Relaxed structures from a DFT study of the reaction O-H* + VO(OiPr)3 → O-VO(OiPr)2* + iPrOH (first ligand exchange) on hydroxylated α-Al2O3(0001), with 15.3 bridging OH per nm²

They can include metastable forms and reference structures, such as a clean host or a free molecule. Learned potentials proposed many of the starting structures, and made any amorphous part.

A slab (Al49C9H42O88V), relaxed in r2SCAN+rVV10 with the first 35 atoms held:
189
Lattice="12.5758 0 0 -6.2879 10.891 0 0 0 25" pbc="T T F"
Al 0.001 0 6
Al 8.085 1.556 6
Al 3.594 3.112 6
Al -0.897 4.668 6
Al 7.187 6.224 6
Al 2.696 7.78 6
Al -1.796 9.335 6
O 11.002 0.59 6.137
O 1.299 1.069 6.137
O 3.871 1.453 6.137
O 6.511 2.146 6.137
O 9.383 2.625 6.137
O -0.621 3.009 6.137
O 2.019 3.702 6.137
O 4.892 4.181 6.137
O 7.464 4.565 6.137
O -2.472 5.258 6.137
O 0.401 5.737 6.137
O 2.972 6.121 6.137
O 5.612 6.814 6.137
O -4.091 7.293 6.137
O -1.519 7.677 6.137
O 1.121 8.369 6.137
O 3.994 8.848 6.137
O 6.565 9.233 6.137
O -3.37 9.925 6.137
O -0.498 10.404 6.137
O 2.074 10.789 6.137
Al 5.391 1.038 7.002
Al 0.899 2.594 7.002
Al 8.984 4.149 7.002
Al 4.492 5.705 7.002
Al 0.001 7.261 7.002
Al -4.491 8.817 7.002
Al 3.594 10.373 7.002
Al 2.695 0.519 7.281
Al 10.78 2.075 7.281
Al 6.289 3.631 7.28
Al 1.797 5.187 7.281
Al -2.694 6.742 7.281
Al 5.391 8.298 7.28
Al 0.899 9.854 7.28
O 4.276 0.065 8.279
O 6.789 0.559 8.278
O 9.598 0.932 8.279
O -0.216 1.621 8.28
O 2.297 2.117 8.28
O 5.107 2.489 8.279
O 7.868 3.177 8.281
O 10.38 3.672 8.278
O 0.615 4.045 8.281
O 3.377 4.733 8.276
O 5.89 5.225 8.277
O 8.698 5.601 8.28
O -1.115 6.289 8.282
O 1.397 6.782 8.279
O 4.206 7.156 8.278
O 6.972 7.846 8.278
O -3.091 8.338 8.278
O -0.283 8.712 8.278
O 2.478 9.4 8.28
O 4.992 9.894 8.278
O -4.773 10.268 8.279
Al 8.087 1.555 9.15
Al 3.596 3.114 9.147
Al 2.695 7.776 9.149
Al -1.794 9.334 9.148
Al 0.002 -0.001 9.151
Al -0.899 4.665 9.155
Al 7.186 6.223 9.151
Al 5.388 1.04 9.609
Al 0.898 2.598 9.614
Al 8.979 4.152 9.614
Al 4.489 5.708 9.61
Al -0.003 7.258 9.612
Al -4.493 8.816 9.611
Al 3.592 10.371 9.61
O 8.363 0.12 10.464
O 11.185 0.474 10.471
O 1.111 0.964 10.465
O 3.865 1.673 10.455
O 6.693 2.031 10.471
O 9.197 2.519 10.464
O -0.628 3.229 10.458
O 2.212 3.599 10.474
O 4.697 4.079 10.466
O 7.46 4.786 10.468
O -2.289 5.147 10.471
O 0.209 5.629 10.47
O 2.965 6.33 10.462
O 5.804 6.707 10.452
O 8.302 7.189 10.469
O -1.516 7.901 10.469
O 1.302 8.258 10.467
O 3.804 8.739 10.462
O 6.564 9.455 10.463
O -3.182 9.812 10.464
O -0.683 10.303 10.465
Al 2.697 0.516 11.381
Al 10.782 2.073 11.383
Al 6.283 3.625 11.399
Al 1.787 5.188 11.402
Al -2.691 6.74 11.391
Al 5.392 8.294 11.386
Al 0.9 9.853 11.381
Al 12.556 0.014 11.724
Al 8.065 1.579 11.719
Al 3.577 3.121 11.711
Al -0.914 4.687 11.732
Al 7.165 6.24 11.72
Al 2.674 7.791 11.717
Al -1.818 9.358 11.717
O 0.632 4.215 12.544
O 4.225 7.322 12.523
O 6.959 0.439 12.625
O 9.608 1.102 12.573
O -0.413 1.544 12.622
O 2.433 2.003 12.585
H 0.346 2.152 12.604
O 5.108 2.651 12.562
O 7.664 3.101 12.626
O -2.053 3.558 12.598
H 8.408 3.728 12.635
O 6.007 5.124 12.568
H 3.959 5.255 12.615
O 8.703 5.769 12.576
O -1.321 6.208 12.638
O 1.553 6.664 12.594
O 6.766 7.759 12.634
O -2.934 8.224 12.621
H 7.521 8.371 12.648
O -0.282 8.9 12.59
O 2.281 9.322 12.622
O 5.143 9.779 12.61
H 3.041 9.93 12.62
O -4.76 10.424 12.553
O -2.224 10.879 12.63
H 4.798 0.625 12.664
O 3.208 4.636 12.712
H -0.553 6.804 12.67
H 7.412 0.12 13.41
H 2.772 1.758 13.449
H -2.501 7.924 13.424
H 5.52 9.456 13.432
H 9.765 1.385 13.473
H 5.167 2.999 13.46
H -1.7 3.318 13.457
H 0.898 4.183 13.468
H 6.2 4.89 13.477
H 8.843 6.06 13.477
H 1.905 6.437 13.462
H 4.37 7.358 13.467
H -0.189 9.284 13.462
H -4.532 10.6 13.464
H 6.615 1.894 14.737
H 3.593 9.027 14.746
H -0.616 2.472 14.802
H 1.228 8.236 14.775
H 7.584 4.177 14.923
H 1.284 1.031 15.096
O 1.821 3.655 15.09
O 4.886 3.903 15.066
O 3.101 6.383 15.05
V 3.281 4.641 15.392
H -0.7 4.094 15.557
C 6.184 1.998 15.735
C -0.419 3.05 15.71
C 3.783 8.585 15.726
H 5.279 1.389 15.79
C 1.367 7.864 15.792
H 4.817 8.232 15.778
C 7.102 4.339 15.892
C 5.873 3.456 16.016
H 6.836 5.393 16
H 0.693 7.02 15.953
C 2.814 7.444 15.98
C 1.508 1.481 16.066
C 1.053 2.93 16.06
H 2.58 1.407 16.262
H 6.899 1.623 16.472
H -1.028 2.641 16.518
H 1.109 8.654 16.501
H 3.65 9.361 16.484
H 7.822 4.086 16.674
H 0.975 0.917 16.834
H 1.251 3.386 17.038
H 5.43 3.57 17.013
O 3.291 4.643 16.973
H 2.964 7.038 16.988

A slab (Al49C9H42O88V), relaxed in r2SCAN+rVV10 with the first 35 atoms held:
189
Lattice="12.5758 0 0 -6.2879 10.891 0 0 0 25" pbc="T T F"
Al 0.001 0 6
Al 8.085 1.556 6
Al 3.594 3.112 6
Al -0.897 4.668 6
Al 7.187 6.224 6
Al 2.696 7.78 6
Al -1.796 9.335 6
O 11.002 0.59 6.137
O 1.299 1.069 6.137
O 3.871 1.453 6.137
O 6.511 2.146 6.137
O 9.383 2.625 6.137
O -0.621 3.009 6.137
O 2.019 3.702 6.137
O 4.892 4.181 6.137
O 7.464 4.565 6.137
O -2.472 5.258 6.137
O 0.401 5.737 6.137
O 2.972 6.121 6.137
O 5.612 6.814 6.137
O -4.091 7.293 6.137
O -1.519 7.677 6.137
O 1.121 8.369 6.137
O 3.994 8.848 6.137
O 6.565 9.233 6.137
O -3.37 9.925 6.137
O -0.498 10.404 6.137
O 2.074 10.789 6.137
Al 5.391 1.038 7.002
Al 0.899 2.594 7.002
Al 8.984 4.149 7.002
Al 4.492 5.705 7.002
Al 0.001 7.261 7.002
Al -4.491 8.817 7.002
Al 3.594 10.373 7.002
Al 2.696 0.519 7.28
Al 10.779 2.076 7.282
Al 6.29 3.63 7.281
Al 1.797 5.186 7.28
Al -2.694 6.743 7.281
Al 5.39 8.298 7.28
Al 0.899 9.855 7.28
O 4.275 0.065 8.279
O 6.792 0.558 8.28
O 9.597 0.932 8.282
O -0.216 1.622 8.28
O 2.299 2.114 8.278
O 5.109 2.487 8.278
O 7.868 3.179 8.28
O 10.382 3.672 8.278
O 0.617 4.044 8.279
O 3.379 4.73 8.28
O 5.891 5.228 8.279
O 8.699 5.603 8.279
O -1.114 6.288 8.279
O 1.399 6.78 8.273
O 4.208 7.156 8.278
O 6.968 7.847 8.283
O -3.095 8.34 8.278
O -0.284 8.711 8.276
O 2.48 9.401 8.275
O 4.992 9.894 8.28
O -4.777 10.268 8.281
Al -0.001 0.002 9.147
Al 3.597 3.107 9.149
Al 2.693 7.779 9.138
Al 8.087 1.559 9.161
Al -0.897 4.667 9.154
Al 7.188 6.223 9.153
Al -1.796 9.333 9.15
Al 5.395 1.035 9.611
Al 0.897 2.597 9.61
Al 8.981 4.152 9.614
Al 4.49 5.7 9.61
Al -0.005 7.258 9.609
Al -4.497 8.821 9.613
Al 3.592 10.375 9.61
O 8.367 0.102 10.476
O 11.186 0.488 10.47
O 1.12 0.965 10.462
O 3.876 1.673 10.464
O 6.702 2.025 10.469
O 9.193 2.52 10.463
O -0.619 3.239 10.462
O 2.207 3.582 10.471
O 4.713 4.072 10.465
O 7.463 4.795 10.465
O -2.288 5.153 10.467
O 0.215 5.63 10.467
O 2.964 6.329 10.454
O 5.791 6.702 10.47
O 8.292 7.195 10.47
O -1.526 7.898 10.457
O 1.31 8.256 10.451
O 3.798 8.742 10.467
O 6.556 9.461 10.473
O -3.189 9.812 10.473
O -0.687 10.295 10.458
Al 2.703 0.515 11.386
Al 10.779 2.102 11.393
Al 6.306 3.622 11.383
Al 1.795 5.166 11.399
Al -2.698 6.745 11.387
Al 5.379 8.299 11.385
Al 0.895 9.841 11.382
Al -0.008 0.038 11.707
Al 8.085 1.552 11.746
Al 3.586 3.125 11.718
Al -0.916 4.699 11.73
Al 7.156 6.257 11.728
Al 2.657 7.75 11.694
Al -1.807 9.351 11.723
O 4.21 7.328 12.547
O -0.265 8.866 12.539
O 6.952 0.42 12.592
H 4.835 0.601 12.633
O 9.632 1.232 12.627
O -0.404 1.554 12.618
O 2.462 1.994 12.615
O 5.124 2.651 12.572
O 7.667 3.093 12.622
O -2.064 3.59 12.581
H 8.439 3.684 12.648
O 0.619 4.201 12.578
O 3.184 4.645 12.622
O 6.05 5.109 12.623
H 3.926 5.273 12.628
O 8.697 5.79 12.576
O -1.316 6.224 12.632
O 1.526 6.646 12.581
H -0.568 6.847 12.627
O 6.74 7.79 12.628
O -2.937 8.231 12.618
O 5.079 9.836 12.591
O -4.775 10.435 12.575
O -2.208 10.877 12.631
H 0.339 2.181 12.653
H 7.49 8.408 12.656
O 2.267 9.241 12.676
H 3.105 9.723 12.67
H 10.006 0.391 12.9
H 2.877 1.701 13.43
H -1.818 3.233 13.436
H 6.492 4.805 13.42
H -2.524 7.931 13.432
H -0.006 9.082 13.444
H 7.187 0.147 13.484
H 5.287 2.943 13.469
H 0.76 4.507 13.475
H 8.866 6.054 13.479
H 1.852 6.523 13.478
H 4.294 7.514 13.483
H 5.368 9.559 13.464
H -4.626 10.725 13.475
H 11.175 0.874 14.805
H 2.395 4.792 14.86
H 4.699 5.744 14.89
H -1.338 10.133 14.936
O 0.623 9.68 15.024
O 3.526 10.296 15.006
H 8.95 1.874 15.13
O 2.693 7.475 15.167
H -1.051 7.706 15.431
V 2.27 9.174 15.519
C 10.527 0.498 15.607
C -0.634 9.806 15.713
C 2.155 5.231 15.834
H 1.103 5.523 15.865
C 4.519 6.108 15.904
C 9.542 1.582 15.999
C 3.048 6.433 16.092
H 5.136 6.993 16.074
C -1.055 8.444 16.237
H 6.062 0.927 16.36
H 10.077 2.46 16.369
H 5.765 10.103 16.432
H 2.321 4.473 16.601
H 4.827 5.334 16.611
H -2.06 8.493 16.66
H 8.879 1.225 16.793
C -0.544 10.866 16.79
C 5.081 10.887 16.764
H -0.367 8.111 17.019
H 2.874 6.821 17.103
O 2.249 9.213 17.1
H 11.962 0.816 17.174
H 4.766 0.115 17.256
H 4.447 10.486 17.557
H 0.169 10.572 17.562

A slab (Al49C9H42O88V), relaxed in r2SCAN+rVV10 with the first 35 atoms held:
189
Lattice="12.5758 0 0 -6.2879 10.891 0 0 0 25" pbc="T T F"
Al 0.001 0 6
Al 8.085 1.556 6
Al 3.594 3.112 6
Al -0.897 4.668 6
Al 7.187 6.224 6
Al 2.696 7.78 6
Al -1.796 9.335 6
O 11.002 0.59 6.137
O 1.299 1.069 6.137
O 3.871 1.453 6.137
O 6.511 2.146 6.137
O 9.383 2.625 6.137
O -0.621 3.009 6.137
O 2.019 3.702 6.137
O 4.892 4.181 6.137
O 7.464 4.565 6.137
O -2.472 5.258 6.137
O 0.401 5.737 6.137
O 2.972 6.121 6.137
O 5.612 6.814 6.137
O -4.091 7.293 6.137
O -1.519 7.677 6.137
O 1.121 8.369 6.137
O 3.994 8.848 6.137
O 6.565 9.233 6.137
O -3.37 9.925 6.137
O -0.498 10.404 6.137
O 2.074 10.789 6.137
Al 5.391 1.038 7.002
Al 0.899 2.594 7.002
Al 8.984 4.149 7.002
Al 4.492 5.705 7.002
Al 0.001 7.261 7.002
Al -4.491 8.817 7.002
Al 3.594 10.373 7.002
Al 2.696 0.519 7.281
Al 10.779 2.076 7.282
Al 6.29 3.63 7.281
Al 1.797 5.186 7.28
Al -2.694 6.743 7.282
Al 5.391 8.298 7.279
Al 0.899 9.855 7.281
O 4.276 0.064 8.281
O 6.792 0.558 8.281
O 9.596 0.932 8.282
O -0.216 1.623 8.279
O 2.299 2.114 8.277
O 5.11 2.487 8.279
O 7.868 3.178 8.281
O 10.382 3.672 8.278
O 0.616 4.045 8.279
O 3.379 4.729 8.279
O 5.891 5.227 8.278
O 8.699 5.603 8.279
O -1.114 6.289 8.28
O 1.398 6.781 8.273
O 4.208 7.156 8.276
O 6.968 7.847 8.283
O -3.094 8.339 8.279
O -0.284 8.711 8.277
O 2.479 9.401 8.275
O 4.992 9.895 8.278
O -4.777 10.268 8.28
Al -0.001 0.002 9.145
Al 3.598 3.106 9.149
Al 2.694 7.779 9.136
Al 8.086 1.559 9.163
Al -0.897 4.667 9.155
Al 7.188 6.223 9.153
Al -1.795 9.332 9.152
Al 5.396 1.034 9.613
Al 0.897 2.597 9.609
Al 8.981 4.153 9.614
Al 4.49 5.7 9.609
Al -0.005 7.259 9.61
Al -4.496 8.82 9.612
Al 3.59 10.376 9.609
O 2.961 6.328 10.447
O 8.367 0.102 10.481
O 11.186 0.489 10.467
O 1.12 0.964 10.459
O 3.876 1.674 10.462
O 6.702 2.022 10.474
O 9.192 2.521 10.463
O -0.618 3.24 10.462
O 2.207 3.582 10.469
O 4.713 4.072 10.467
O 7.463 4.794 10.466
O -2.288 5.153 10.467
O 0.215 5.631 10.467
O 5.793 6.702 10.466
O 8.293 7.194 10.47
O -1.523 7.899 10.462
O 1.306 8.257 10.456
O 3.797 8.742 10.459
O 6.557 9.461 10.47
O -3.188 9.812 10.471
O -0.682 10.294 10.467
Al 2.702 0.515 11.383
Al 10.78 2.103 11.392
Al 6.305 3.622 11.386
Al 1.796 5.166 11.396
Al -2.698 6.745 11.388
Al 5.379 8.298 11.381
Al 0.899 9.841 11.397
Al -0.008 0.037 11.705
Al 8.088 1.555 11.748
Al 3.584 3.126 11.718
Al -0.915 4.701 11.732
Al 7.155 6.257 11.728
Al 2.659 7.748 11.687
Al -1.805 9.353 11.725
O 4.215 7.322 12.525
O 6.965 0.42 12.615
H 4.828 0.608 12.629
O 9.635 1.231 12.627
O -0.403 1.555 12.614
O 2.458 1.995 12.612
H 0.341 2.18 12.647
O 5.122 2.65 12.573
O 7.668 3.094 12.623
O -2.064 3.591 12.578
H 8.438 3.688 12.648
O 0.622 4.2 12.575
O 3.182 4.645 12.625
O 6.047 5.11 12.624
H 3.928 5.269 12.623
O 8.696 5.79 12.576
O -1.319 6.225 12.631
O 1.529 6.644 12.581
H -0.569 6.846 12.636
O 6.74 7.79 12.626
O -2.942 8.234 12.613
O -0.268 8.879 12.568
O 5.076 9.836 12.581
O -4.778 10.436 12.577
O -2.213 10.883 12.616
H 7.49 8.409 12.656
O 2.273 9.238 12.674
H 3.11 9.722 12.662
H 10.012 0.386 12.884
H 2.866 1.706 13.431
H -1.825 3.236 13.436
H 6.481 4.811 13.428
H -2.543 7.938 13.434
H 7.246 0.152 13.494
H 5.282 2.94 13.471
H 0.786 4.49 13.472
H 8.867 6.045 13.482
H 1.874 6.511 13.47
H 4.26 7.525 13.461
H -0.033 9.085 13.48
H 5.34 9.574 13.467
H -4.637 10.732 13.477
H 11.161 0.94 14.759
H -1.673 10.56 14.847
H 3.623 5.518 14.914
O 2.943 7.409 15.038
O 3.623 10.27 14.992
H 8.89 1.794 15.144
H -1.363 7.98 15.217
O 0.769 9.492 15.224
H 5.55 7.035 15.284
V 2.475 9.055 15.547
C 10.563 0.518 15.577
C 3.564 6.287 15.694
H 5.674 0.767 15.751
C -1.193 10.734 15.813
C 9.514 1.528 16
C 4.966 6.667 16.131
C -1.015 8.24 16.22
C -0.294 9.575 16.192
H 5.92 10.243 16.34
H 9.995 2.436 16.374
H 1.697 5.527 16.455
H 5.479 5.793 16.54
H -0.345 7.447 16.559
H -1.965 10.863 16.575
C 11.472 0.072 16.704
H 8.89 1.117 16.798
C 2.689 5.792 16.827
H 4.929 7.44 16.904
H -1.876 8.28 16.89
H 12.005 0.933 17.112
O 2.546 9.062 17.127
H 0.168 9.76 17.169
H 3.131 4.902 17.279
H 4.609 10.5 17.507
H 2.584 6.559 17.597

A slab (Al49C9H42O88V), relaxed in r2SCAN+rVV10 with the first 35 atoms held:
189
Lattice="12.5758 0 0 -6.2879 10.891 0 0 0 25" pbc="T T F"
Al 0.001 0 6
Al 8.085 1.556 6
Al 3.594 3.112 6
Al -0.897 4.668 6
Al 7.187 6.224 6
Al 2.696 7.78 6
Al -1.796 9.335 6
O 11.002 0.59 6.137
O 1.299 1.069 6.137
O 3.871 1.453 6.137
O 6.511 2.146 6.137
O 9.383 2.625 6.137
O -0.621 3.009 6.137
O 2.019 3.702 6.137
O 4.892 4.181 6.137
O 7.464 4.565 6.137
O -2.472 5.258 6.137
O 0.401 5.737 6.137
O 2.972 6.121 6.137
O 5.612 6.814 6.137
O -4.091 7.293 6.137
O -1.519 7.677 6.137
O 1.121 8.369 6.137
O 3.994 8.848 6.137
O 6.565 9.233 6.137
O -3.37 9.925 6.137
O -0.498 10.404 6.137
O 2.074 10.788 6.137
Al 5.39 1.038 7.002
Al 0.899 2.594 7.002
Al 8.984 4.149 7.002
Al 4.492 5.705 7.002
Al 0.001 7.261 7.002
Al -4.49 8.817 7.002
Al 3.594 10.373 7.002
Al 2.695 0.519 7.282
Al 10.78 2.074 7.28
Al 6.288 3.632 7.28
Al 1.798 5.187 7.281
Al -2.695 6.744 7.282
Al 5.392 8.298 7.282
Al 0.898 9.853 7.28
O 4.276 0.064 8.28
O 6.788 0.556 8.272
O 9.598 0.932 8.277
O -0.218 1.623 8.284
O 2.295 2.116 8.279
O 5.105 2.488 8.276
O 7.87 3.178 8.274
O 10.382 3.671 8.279
O 0.613 4.045 8.281
O 3.376 4.732 8.28
O 5.894 5.226 8.28
O 8.699 5.6 8.282
O -1.114 6.29 8.28
O 1.4 6.782 8.278
O 4.21 7.155 8.28
O 6.97 7.847 8.281
O -3.092 8.339 8.279
O -0.282 8.711 8.28
O 2.481 9.397 8.28
O 4.992 9.895 8.28
O -4.775 10.271 8.28
Al 8.083 1.556 9.135
Al -0.899 4.67 9.147
Al 0.002 0 9.154
Al 3.594 3.109 9.152
Al 7.188 6.226 9.162
Al 2.699 7.774 9.151
Al -1.795 9.334 9.155
Al 5.384 1.034 9.609
Al 0.894 2.597 9.614
Al 8.982 4.153 9.608
Al 4.497 5.703 9.612
Al 0 7.264 9.61
Al -4.493 8.82 9.615
Al 3.592 10.367 9.61
O 6.699 2.033 10.445
O 8.353 0.105 10.452
O 11.18 0.479 10.471
O 1.105 0.971 10.472
O 3.864 1.674 10.458
O 9.189 2.519 10.461
O -0.63 3.238 10.473
O 2.202 3.589 10.475
O 4.704 4.072 10.46
O 7.469 4.771 10.475
O -2.288 5.155 10.47
O 0.222 5.632 10.462
O 2.977 6.34 10.465
O 5.804 6.692 10.472
O 8.295 7.188 10.464
O -1.517 7.906 10.463
O 1.31 8.249 10.472
O 3.814 8.74 10.468
O 6.565 9.462 10.467
O -3.186 9.82 10.468
O -0.683 10.297 10.467
Al 2.692 0.521 11.388
Al 10.767 2.075 11.384
Al 6.287 3.619 11.381
Al 1.806 5.182 11.386
Al -2.695 6.77 11.394
Al 5.407 8.29 11.385
Al 0.898 9.834 11.399
Al 12.545 0.033 11.73
Al 8.046 1.527 11.686
Al 3.585 3.128 11.727
Al -0.906 4.705 11.707
Al 7.187 6.221 11.747
Al 2.686 7.794 11.721
Al -1.813 9.366 11.733
O 9.598 1.105 12.543
O 5.129 2.644 12.541
O 4.074 0 12.632
O 6.912 0.425 12.574
H 4.823 0.622 12.626
O -0.447 1.567 12.631
O 2.455 2.006 12.62
O 10.468 3.613 12.591
O 0.614 4.21 12.576
O 3.182 4.653 12.633
O 6.058 5.087 12.6
H 3.937 5.267 12.637
O 8.734 5.898 12.628
O -1.301 6.221 12.618
O 1.563 6.66 12.616
H -0.558 6.846 12.65
O 4.225 7.317 12.572
O 6.768 7.761 12.623
O -2.961 8.257 12.583
O -0.276 8.866 12.575
O 2.282 9.312 12.631
O 5.148 9.777 12.624
H 3.027 9.936 12.638
O -4.777 10.457 12.577
H 0.304 2.184 12.657
O 7.659 3.022 12.658
H 8.496 3.504 12.653
H 7.539 8.354 12.65
H 9.111 5.057 12.897
H 2.87 1.704 13.432
H 5.397 2.844 13.446
H 1.977 6.369 13.431
H -2.715 7.899 13.437
H 5.58 9.477 13.428
H 7.233 0.312 13.473
H 9.646 1.332 13.472
H -1.817 3.337 13.465
H 0.764 4.501 13.475
H 6.321 4.805 13.481
H 4.393 7.599 13.471
H -0.107 9.149 13.473
H -4.607 10.721 13.48
H -2.309 5.546 14.802
H 4.099 3.878 14.969
O 8.922 4.064 15.025
H 2.535 10.239 14.996
O 8.158 1.248 15.072
O 6.052 3.393 15.057
H 8.042 6.534 15.142
H 10.763 0.833 15.397
H 4.349 1.455 15.498
V 7.706 2.907 15.546
C -2.945 5.167 15.613
C 4.8 3.55 15.749
C 8.748 0.132 15.762
C 8.638 6.243 16.009
C 10.141 0.506 16.235
C 4.361 2.204 16.294
H -1.396 3.904 16.426
H 5.243 5.566 16.362
H -3.408 7.124 16.38
H 0.56 10.316 16.493
H 3.358 2.275 16.721
H 4.337 10.534 16.697
C 4.911 4.627 16.809
C -2.086 4.68 16.763
H 7.981 5.879 16.804
C 1.552 10.554 16.881
H 10.087 1.308 16.975
H 5.047 1.87 17.077
O 7.709 2.933 17.129
H -1.5 5.509 17.165
H 3.938 4.791 17.275
H 1.965 9.655 17.344
H 7.743 0.436 17.646
H 5.623 4.333 17.582
H 9.869 4.273 17.563

A slab (Al49C6H34O87V), relaxed in r2SCAN+rVV10 with the first 35 atoms held:
177
Lattice="12.5758 0 0 -6.2879 10.891 0 0 0 25" pbc="T T F"
Al 0.001 0 6
Al 8.085 1.556 6
Al 3.594 3.112 6
Al -0.897 4.668 6
Al 7.187 6.224 6
Al 2.696 7.78 6
Al -1.796 9.335 6
O 11.002 0.59 6.137
O 1.299 1.069 6.137
O 3.871 1.453 6.137
O 6.511 2.146 6.137
O 9.383 2.625 6.137
O -0.621 3.009 6.137
O 2.019 3.702 6.137
O 4.892 4.181 6.137
O 7.464 4.565 6.137
O -2.472 5.258 6.137
O 0.401 5.737 6.137
O 2.972 6.121 6.137
O 5.612 6.814 6.137
O -4.091 7.293 6.137
O -1.519 7.677 6.137
O 1.121 8.369 6.137
O 3.994 8.848 6.137
O 6.565 9.233 6.137
O -3.37 9.925 6.137
O -0.498 10.404 6.137
O 2.074 10.789 6.137
Al 5.391 1.038 7.002
Al 0.899 2.594 7.002
Al 8.984 4.149 7.002
Al 4.492 5.705 7.002
Al 0.001 7.261 7.002
Al -4.491 8.817 7.002
Al 3.594 10.373 7.002
Al 2.696 0.519 7.28
Al 10.78 2.075 7.281
Al 6.289 3.631 7.281
Al 1.797 5.186 7.281
Al -2.694 6.742 7.281
Al 5.391 8.299 7.281
Al 0.899 9.855 7.28
O 4.276 0.066 8.279
O 6.79 0.559 8.279
O 9.598 0.933 8.28
O -0.215 1.623 8.281
O 2.298 2.115 8.276
O 5.108 2.488 8.279
O 7.869 3.176 8.281
O 10.382 3.67 8.278
O 0.616 4.047 8.281
O 3.376 4.735 8.284
O 5.89 5.226 8.276
O 8.7 5.6 8.277
O -1.111 6.287 8.281
O 1.399 6.783 8.277
O 4.205 7.153 8.283
O 6.969 7.846 8.278
O -3.093 8.34 8.275
O -0.281 8.712 8.278
O 2.477 9.402 8.278
O 4.993 9.896 8.277
O -4.775 10.269 8.277
Al 3.596 3.108 9.149
Al 7.186 6.222 9.148
Al 2.692 7.783 9.14
Al -1.795 9.334 9.149
Al 0.002 0 9.153
Al 8.087 1.554 9.156
Al -0.898 4.665 9.153
Al 5.39 1.036 9.612
Al 0.896 2.593 9.611
Al 8.982 4.148 9.611
Al 4.487 5.706 9.614
Al -0.002 7.265 9.611
Al -4.493 8.821 9.609
Al 3.594 10.378 9.612
O 8.363 0.116 10.47
O 11.188 0.482 10.469
O 1.114 0.966 10.466
O 3.873 1.677 10.464
O 6.698 2.029 10.472
O 9.199 2.52 10.47
O -0.619 3.239 10.463
O 2.206 3.583 10.463
O 4.711 4.076 10.464
O 7.465 4.786 10.462
O -2.285 5.146 10.464
O 0.224 5.646 10.482
O 2.95 6.339 10.478
O 5.8 6.699 10.462
O 8.295 7.187 10.456
O -1.527 7.899 10.45
O 1.312 8.255 10.471
O 3.813 8.742 10.452
O 6.567 9.459 10.463
O -3.187 9.818 10.464
O -0.684 10.298 10.463
Al 2.697 0.521 11.39
Al 10.785 2.081 11.392
Al 6.296 3.627 11.384
Al 1.798 5.158 11.393
Al -2.704 6.743 11.371
Al 5.405 8.301 11.392
Al 0.897 9.849 11.395
Al 12.555 0.025 11.727
Al 8.067 1.567 11.732
Al 3.581 3.132 11.72
Al -0.915 4.699 11.729
Al 7.163 6.244 11.719
Al 2.708 7.805 11.693
Al -1.82 9.358 11.718
O 4.244 7.321 12.517
O -0.279 8.872 12.537
O 6.941 0.433 12.611
O 9.612 1.103 12.572
O -0.418 1.55 12.627
O 2.448 2.008 12.605
O 5.118 2.659 12.572
O 7.668 3.094 12.631
O -2.037 3.567 12.616
H 8.427 3.702 12.648
O 0.626 4.25 12.569
O 3.172 4.662 12.603
O 6.056 5.105 12.621
H 3.908 5.298 12.621
O 8.706 5.766 12.561
O -1.332 6.231 12.616
H -0.632 6.903 12.588
O 6.777 7.769 12.624
O -2.958 8.227 12.586
H 7.535 8.377 12.643
O 2.28 9.297 12.635
O 5.137 9.784 12.601
O -4.767 10.443 12.569
O -2.22 10.875 12.632
H 4.826 0.592 12.658
H 0.338 2.162 12.653
O 1.607 6.717 12.741
H 3.032 9.914 12.683
H 2.826 1.735 13.444
H -1.638 3.288 13.444
H 6.507 4.796 13.412
H -2.593 7.951 13.429
H 5.482 9.484 13.445
H 7.285 0.131 13.455
H 9.776 1.357 13.48
H 5.279 2.929 13.476
H 0.785 4.488 13.491
H 8.876 6.032 13.465
H 4.327 7.447 13.465
H -0.08 8.961 13.476
H -4.606 10.699 13.477
V 1.629 6.87 14.474
H 4.736 4.945 14.821
O 1.034 5.533 15.11
O 3.268 7.114 15.123
O 0.592 8.202 15.075
H -1.782 7.09 15.204
H -2.012 8.865 15.18
H 3.317 4.461 15.756
C 4.26 5.008 15.8
C -1.694 8.011 15.787
C 4.009 6.461 16.16
H 4.967 6.995 16.197
C -0.255 8.201 16.228
H -0.319 10.348 16.321
H 4.907 4.545 16.549
H -2.356 7.944 16.652
H 0.039 7.362 16.87
C -0.038 9.511 16.963
H 1.01 9.625 17.243
H 2.34 6.083 17.462
C 3.289 6.623 17.486
H 3.093 7.676 17.691
H -0.648 9.547 17.868
H 3.894 6.218 18.3
